We ran HSE06 on a nitrogen dangling bond with three Ga neighbours plus an added F atom, near the interface of SiO₂ grown on the polar faces of GaN (1.0 Å into the GaN from interface 2, the N face, (000-1), of GaN against SiO2) (remark: one site in one model; a lower structure may be missing; the passivant doesn't stay bonded at the defect; the defect moves or rebonds away from this site; this method missed its lab check) and found that its energy of the 0/-1 transition level relative to the valence-band edge of GaN is 1.87 eV and its energy of the -1/-2 transition level relative to the valence-band edge of GaN is 2.22 eV.
When F on N's site with added H near the interface of Al2O3 on GaN(0001) (0.4 Å into the GaN from interface 1, the Ga face, (0001), of GaN against Al2O3) is calculated with HISS (remark: one site in one model; a metastable level in HSE06; includes a wider rearrangement of the stack; the same calculation in HSE06 missed its lab check), the energy of the 0/-1 transition level relative to the valence-band edge of GaN is 3.09 eV.
We ran HISS on a Ga dangling bond (backed by three N) after O addition, near the interface of Si₃N₄ on the polar faces of GaN (0.6 Å into the GaN from interface 1, the Ga face, (0001), of GaN against Si3N4) (remark: one site in one model; a metastable level in HSE06; a lower structure may be missing; the passivant also bonds to other atoms; the defect moves or rebonds away from this site; the same calculation in HSE06 missed its lab check) and found that its energy of the +1/0 transition level relative to the valence-band edge of GaN is 1.90 eV.